Simulation summary

C17H16N2S (P-1)
functional: r2SCAN+rVV10
C24: -5.9 GPa
C25: 3.4 GPa
C26: -6.2 GPa
C34: -3.7 GPa
C35: -1.4 GPa
C36: -0.3 GPa

In₂RhCa₈ (C2/m)
functional: r²SCAN
shear modulus of elasticity: 14.0 GPa
elastic modulus: 36.2 GPa
Poisson ratio: 0.29
volumetric mass density: 3.15 g/cc
hydrostatic bulk modulus: 28.9 GPa
universal elastic anisotropy index: 0.66

ZrIn₂Br₆ (P2₁/c)
functional: r2SCAN+rVV10
E_f: -1.24 eV per atom

BaCsP₃ (C2/m)
functional: r2SCAN+rVV10
energy offset between the first and second valence bands: 1.08 eV

ordered Ta₀.₅Nb₀.₅Ir (P4/mmm)
functional: r²SCAN
bare intraband plasma frequency ħω_p: 7.38 eV
smallest principal value of unscreened ħω_p: 6.87 eV
first (lowest) plasmon energy: 13.56 eV
percentage of solar radiation absorbed by an opaque slab: 37 %
luminous transmittance of a 10 nm thick film: 16 %
spectral width of the indefinite-permittivity range: 0.00 eV

Bi₂NiLa₆ (P6̄2m)
functional: r2SCAN+rVV10
Bi 6s orbital occupancy per atom: 1.6
Bi 6s-band center vs. EF (occupied states): -10.87 eV
Bi 6p orbital occupancy per atom: 3.5
Bi 6p-band center vs. EF (occupied states): -2.53 eV

InPt₂Te₃ (P3̄m1)
functional: r2SCAN+rVV10
D(EF): 0.26 per eV per atom

Nb₃Hf (Cmcm)
functional: r²SCAN
R at λ = 450 nm: 49 %
R at λ = 550 nm: 51 %
R at λ = 633 nm: 64 %
R at λ = 650 nm: 66 %

GaRu₂Ge (Fm3̄m)
functional: r²SCAN
average Bader charge of Ru: -0.49 e
average Bader charge of Ga: 0.61 e
average Bader charge of Ge: 0.37 e

Li2AuIn (F-43m)
functional: r²SCAN
bulk elastic modulus: 62 GPa

RbBe2CrF8 (R-3)
functional: r2SCAN+U
nearest-neighbour Be–F distance: 1.48 Å
nearest-neighbour Cr–F distance: 1.91 Å
nearest-neighbour Rb–F distance: 2.90 Å

Al₄Zn₃Ba (P4/mmm)
functional: r²SCAN
nearest-neighbour Zn–Al distance: 2.62 Å
distance between nearest zinc atoms: 2.62 Å
nearest-neighbour Ba–Zn distance: 3.35 Å

Zr3C2Bi (P63/mmc)
functional: r²SCAN
shear modulus of elasticity: 83.3 GPa
elastic modulus: 210 GPa
Poisson ratio: 0.26
volumetric mass density: 8.33 g/cc
hydrostatic bulk modulus: 147 GPa
universal elastic anisotropy index: 0.01

Hf₂La₂O₅S₂ (I4/mmm)
functional: r²SCAN
principal EFG component Vzz at the La site: 2.72 ×10²¹ V/m²
EFG asymmetry parameter η at the La site: 0.00
magnitude of the La quadrupole coupling constant: 13.5 MHz
position of the highest-frequency peak in the lanthanum NQR spectrum: 2.90 MHz
principal EFG component Vzz at the Hf site: 11.4 ×10²¹ V/m²
EFG asymmetry parameter η at the Hf site: 0.00

V₂Bi₄O₁₁ (Cm)
functional: HSE06
computed Eg^dir: 3.77 eV
computed fundamental gap including spin–orbit effects: 3.41 eV
computed SOC-corrected minimum direct gap: 3.51 eV

AgFeO2 (C2/c)
functional: r2SCAN+U
net magnetization: 0.00 μB/atom

EuRuO4 (Pbcn), 99Ru Mössbauer spectrum
functional: r²SCAN
ruthenium isomer shift referenced to metallic ruthenium: 0.09 mm/s
Ru quadrupole interaction eQV_zz: 0.05 mm/s
principal EFG component Vzz at the Ru site: 0.65 ×10²¹ V/m²
EFG asymmetry parameter η at the Ru site: 0.19

WHgO₃F₂ (P2₁/m)
functional: r²SCAN
effective electron mass at 6° to the a direction: 0.94 m_0
electron effective mass me* along the b direction: 1.7 m_0
electron effective mass at 6° from the normal to the ab plane: 2.1 m_0

Lu5Rh3 (P63/mcm)
functional: r²SCAN
D(EF): 0.60 per eV per atom

KFeCl4 (Pnna)
functional: r2SCAN+U+rVV10
first-order pressure coefficient of the electronic gap: -70.5 meV/GPa
computed ∂Eg/∂(ln V): 0.99 eV
computed aV (lowest direct gap): 0.95 eV
relative change in magnetic moment per unit volumetric strain, (dM/M)/(dV/V): 0.03
hydrostatic bulk modulus: 14.1 GPa

Sr2Zn3Ga (Fmmm)
functional: r²SCAN
volume per atom: 25.1 Å3/atom

Ga₄Pd₂NiSr (R3̄m)
functional: r²SCAN
lightness in the CIE L*a*b* color space: 77
CIE 1976 a* coordinate: -1
CIE 1976 b* coordinate: 6
chroma (C*ab): 7

Co₃ScB (Pm3̄m)
functional: r²SCAN
small-sphere absorption in water over the 400–700 nm range: 13 μm²/μm³
small-sphere absorption in water over the 700–1350 nm range: 3.3 μm²/μm³

In₂SrBa₆ (C2/m)
functional: r²SCAN
shear modulus of elasticity: 7.1 GPa
elastic modulus: 17.9 GPa
Poisson ratio: 0.25
volumetric mass density: 4.15 g/cc
hydrostatic bulk modulus: 12.0 GPa
universal elastic anisotropy index: 1.3